DFT results

The reaction Ga* + NH3(g) → Ga(NH3)* at a top Ga atom (originally bonded to 5 F) on GaF3(01-12) at its fivefold site (2.01 nm² cell) was studied in ωB97M-V//r²SCAN+rVV10 (remark: not checked against measurements), where its ΔE_rxn for the ligand-uptake step equals -2.46 eV.

The reaction Si* + F* + Hdmae(g) → Si(dmae)* + HF(g) (dmae = 2-dimethylaminoethoxide) at a top Si atom (originally bonded to 3 O and 1 F) on α-cristobalite SiO2(101) with an F coverage of 4.9 nm⁻² (cell area 1.63 nm²) was studied in rev-vdW-DF2//r²SCAN+rVV10 (remark: not checked against measurements), where its ΔE_rxn for the ligand-uptake step equals -0.03 eV.

Within ωB97M-V//r²SCAN+rVV10, the reaction Al(Me2amd)* + F* + H(Me2amd)(g) → Al(Me2amd)2* + HF(g) (Me2amd = N,N'-dimethylacetamidinate) at a top Al atom (originally bonded to 5 F) on (11-20)-oriented α-AlF3 (cell area 1.39 nm²) (remark: not checked against measurements) is found to have a ΔE_rxn for the ligand-uptake step of -0.48 eV.

Within r²SCAN+rVV10, the reaction Zr* + F* + H(Me2amd)(g) → Zr(Me2amd)* + HF(g) (Me2amd = N,N'-dimethylacetamidinate) at the added Zr atom (originally bonded to 6 F) on β-ZrF4(100) with one additional formula unit of ZrF4 (cell area 1.54 nm²) (remark: not checked against measurements) is found to have a ΔE_rxn for the ligand-uptake step of -0.48 eV.